First-principles data

Crystal  Space group  Functional  Result
V$_2$PdAgS$_4$  P$\bar{3}$m1, No. 164  r²SCAN  sulfur 3p occupation number per atom 4.5; occupied S 3p band centre relative to E$_F$ -4.22 eV
SnBiTlCl$_6$  P4$_2$nm, No. 102  r²SCAN+rVV10  thallium 6s occupation number per atom 2.0; centre of gravity of the occupied Tl 6s states with respect to the top of the valence band -3.52 eV; thallium 6p occupation number per atom 0.7; bismuth 6s occupation number per atom 2.0; centre of gravity of the occupied Bi 6s states with respect to the top of the valence band -9.94 eV; bismuth 6p occupation number per atom 1.8
celecoxib form III (C$_{17}$H$_{14}$F$_3$N$_3$O$_2$S)  -  r²SCAN+rVV10  carbon 2p occupation number per atom 2.7; centre of gravity of the occupied C 2p states with respect to the top of the valence band -4.86 eV; hydrogen 1s occupation number per atom 0.7; centre of gravity of the occupied H 1s states with respect to the top of the valence band -5.86 eV; oxygen 2p occupation number per atom 4.8; centre of gravity of the occupied O 2p states with respect to the top of the valence band -3.56 eV
TiScN  Pnma, No. 62  r²SCAN  scandium 3d occupation number per atom 1.7; occupied Sc 3d band centre relative to E$_F$ -1.98 eV; titanium 3d occupation number per atom 2.7; occupied Ti 3d band centre relative to E$_F$ -2.03 eV; nitrogen 2p occupation number per atom 4.2; occupied N 2p band centre relative to E$_F$ -4.85 eV
CsRb3H4  I4/mmm  r²SCAN+rVV10  cesium 5p occupation number per atom 6.0; centre of gravity of the occupied Cs 5p states with respect to the top of the valence band -8.16 eV; rubidium 4p occupation number per atom 6.0; centre of gravity of the occupied Rb 4p states with respect to the top of the valence band -10.81 eV; hydrogen 1s occupation number per atom 1.6; centre of gravity of the occupied H 1s states with respect to the top of the valence band -0.66 eV
TiHg$_2$RbBr$_8$  P$\bar{1}$, No. 2  r²SCAN+U+rVV10  bromine 4p occupation number per atom 5.5; centre of gravity of the occupied Br 4p states with respect to the top of the valence band -2.24 eV
(NH$_4$)$_2$Co(H$_2$P$_2$O$_7$)$_2$·2H$_2$O  P$\bar{1}$, No. 2  r²SCAN+U+rVV10  phosphorus 3p occupation number per atom 1.1; centre of gravity of the occupied P 3p states with respect to the top of the valence band -6.39 eV; oxygen 2p occupation number per atom 5.0; centre of gravity of the occupied O 2p states with respect to the top of the valence band -4.06 eV
SnAuAgCa  F$\bar{4}$3m, No. 216  r²SCAN  silver 4d occupation number per atom 9.9; occupied Ag 4d band centre relative to E$_F$ -5.19 eV; gold 5d occupation number per atom 9.8; occupied Au 5d band centre relative to E$_F$ -4.70 eV; tin 5s occupation number per atom 1.7; occupied Sn 5s band centre relative to E$_F$ -7.44 eV